C14H14Cl2N4O4 (space group No. 14) was studied in r2SCAN+rVV10, where its mean electron mass equals 4.20 electron masses.
F5MoN2 (space group No. 71) was studied in r2SCAN+U+rVV10, where its mean electron mass equals 4.90 electron masses.
ordered Rb0.25K0.75Cl (space group No. 221) was studied in r2SCAN+rVV10, where its mean electron mass equals 0.45 electron masses.
MnPaTiO6 (space group C2/c) was studied in r2SCAN+U, where its mean electron mass equals 3.10 electron masses.
Within r²SCAN, GeLiNiY (space group No. 216) is found to have a mean electron mass of 0.67 electron masses.
HgMnBr3 (space group C2/m) was studied in r2SCAN+U+rVV10, where its mean electron mass equals 1.40 electron masses.
Within r2SCAN+U, CoF6LiPd (space group No. 102) is found to have a mean electron mass of 3.10 electron masses.
CaCoHf2N4 (space group Cmcm) was studied in r²SCAN, where its mean electron mass equals 1.10 electron masses.
Within r²SCAN, CdF6HgNa (space group No. 7) is found to have a mean electron mass of 28.00 electron masses.
Within r²SCAN, O2SY2 (space group No. 71) is found to have a mean electron mass of 0.65 electron masses.
Within r2SCAN+U+rVV10, K2MoOCl5 (space group I4mm) is found to have a mean electron mass of 4.10 electron masses.
H2O3PRb (space group No. 14) was studied in r²SCAN, where its mean electron mass equals 2.30 electron masses.
ordered Rb0.5K0.5F (space group No. 166) was studied in r²SCAN, where its mean electron mass equals 0.51 electron masses.
Within r2SCAN+rVV10, K5BrCl4 (space group C2/m) is found to have a mean electron mass of 0.44 electron masses.
BiK3S6Y2 (space group No. 12) was studied in r2SCAN+rVV10, where its mean electron mass equals 0.77 electron masses.
Within r²SCAN, O12Rb2SrV4 (space group No. 125) is found to have a mean electron mass of 4.80 electron masses.
NaGeTaO5 (space group C2/c) was studied in r²SCAN, where its mean electron mass equals 0.78 electron masses.
double perovskite Br6LiRb2Y was studied in r2SCAN+rVV10, where its mean electron mass equals 1.70 electron masses.
Within r2SCAN+rVV10, HfK3Se8Y3 (space group No. 166) is found to have a mean electron mass of 0.64 electron masses.
K6O23U5V2 (space group No. 14) was studied in r²SCAN, where its mean electron mass equals 49.00 electron masses.
Within r2SCAN+rVV10, ZnInF5·7H2O (space group P-1) is found to have a mean electron mass of 0.57 electron masses.
Rb2MgZr2Se6 (space group C2/m) was studied in r2SCAN+rVV10, where its mean electron mass equals 0.94 electron masses.
KNa2O2PS2 (space group No. 5) was studied in r²SCAN, where its mean electron mass equals 0.42 electron masses.
Ho2Ge2O7 (space group P41212) was studied in r²SCAN, where its mean electron mass equals 0.45 electron masses.